{"formula": "gaseous trimethylantimony (SbMe3)", "case": "C atom (bonded to 3 H and Sb; one of 3 alike), free gas-phase molecule", "xc": "all-electron r²SCAN ΔSCF on r²SCAN+rVV10 geometries", "remark": "its lab check passed, but lacked some of these elements", "core-level C 1s binding-energy shift (relative to C bonded to 4 H in gaseous CH4) [eV]": -1.07}
{"formula": "interstitial oxygen near the interface between amorphous HfO2 and the underlying amorphous InGa3Zn2O8", "case": "z = 3.4 Å into a-HfO2 (z = 0 at interface 2), bonding neighbors: q = +2, 2 Hf + 1 O, and q = -2, 3 Hf", "xc": "hybrid DFT (HSE06)", "remark": "one site in one model; includes a wider rearrangement of the stack; the defect moves or rebonds away from this site; not converged with the cell's size; its depth differs with its charge; this method missed its lab check", "transition level above valence band of amorphous InGa3Zn2O8 (+1/-2) [eV]": 1.51, "transition level below conduction band of amorphous InGa3Zn2O8 (+1/-2) [eV]": 1.35, "transition level above valence band of amorphous HfO2 (+1/-2) [eV]": 1.42, "transition level below conduction band of amorphous HfO2 (+1/-2) [eV]": 4.13}
{"formula": "dissociation of adsorbed MoO2F2 into adsorbed MoOF2 and O on C2H5-precovered Mo(110) (3.6 C2H5 per nm²)", "case": "periodic surface cell of 1.12 square nanometres", "xc": "rev-vdW-DF2", "remark": "the layer rearranges into a higher form than its reference, and a lower one may exist", "Mo-O distance in the transition state (breaking bond) [Å]": 2.81, "magnitude of the transition state's imaginary frequency (rigid slab) [cm-1]": 54, "net Bader charge on the adsorbate in the transition state [e]": -2.03, "zero-point correction to the forward barrier [eV]": -0.02}
{"formula": "Hf at an Ta site in a-Ta50C25N25", "case": "averaged over sites", "xc": "DFT (r2SCAN)", "remark": "a learned potential made the glass", "Bader charge of Hf [e]": 1.77, "Bader volume of Hf [Å³]": 12.2, "magnetic moment of Hf [μB]": 0, "distance from Hf to its nearest atom [Å]": 2.14}